[rev-vdW-DF2 on r2SCAN+rVV10 geometries] single V atom on free-standing ML 1H-MoS2 with a pair of nearest-neighbour vacant S columns (remark: not checked against measurements; a trap on the path costs more to leave; assumes that the spin changes freely; leaving the opening costs more): cross-layer diffusion barrier starting at the landing site = 1.56 eV
[RPBE on r2SCAN+rVV10 geometries] single Sn atom on unsupported 1H-phase MoTe2 monolayer with one substitutional O at an upper-face Te site (remark: not checked against measurements; from below, a trap on the path costs more to leave; assumes that the spin changes freely): through-sheet diffusion barrier from above, starting at the landing site = 1.78 eV, permeation barrier through the sheet from the lower side, relative to the adsorption site where the atom lands = 1.76 eV
[rev-vdW-DF2 on r2SCAN+rVV10 geometries] one Ru atom on free-standing monolayer 1T-SnS2 with one S vacancy in the upper face (remark: not checked against measurements; from below, a trap on the path costs more to leave): through-sheet diffusion barrier from above, starting at the landing site = 1.76 eV, permeation barrier through the sheet from the lower side, relative to the adsorption site where the atom lands = 1.74 eV
[RPBE on r2SCAN+rVV10 geometries] single Y adatom on freestanding single-layer h-BN with an B-centred tetravacancy (central B and its three neighbours removed) (remark: not checked against measurements; leaving the opening costs more): cross-layer diffusion barrier starting at the landing site = 0.11 eV